The (110) face of AlFe (Pm-3m, #221) (10.2 Å thick layer) was studied in DFT (LDA), where its density of states within about 0.2 eV of the Fermi energy equals 1.054 states/eV per atom, its spin polarization near the Fermi level equals -55.48 % and its maximum local spin moment equals 1.821 μ_B.